{"compound": "reduced-density amorphous InGaZnO₄ (ρ = 5.53 g cm⁻³)", "system": "Zn atom (bonded to 4 O; 3.59 Å from the defect) at interstitial H (charge +1; as a hydroxyl; nearest metals Zn at 2.4 Å, Ga at 2.5 Å, Ga at 2.5 Å, In at 2.6 Å and In at 3.0 Å)", "method": "LAK on r2SCAN geometries", "remark": "such values missed their lab check; a learned potential made the glass; the sign means little, as η is near 1", "QCC C_Q for Zn-67 [MHz]": 24.0}